{"formula": "ZrTi2Ir", "sg": "Ama2", "xc": "vdW-DF3-opt2", "remark": "doubtful: it includes the strain energy of another functional's geometry", "energy of mixing ΔE_mix (reference states: Ti3Ir and Zr3Ir, both in space group Pm-3n) [meV per atom]": 40.53}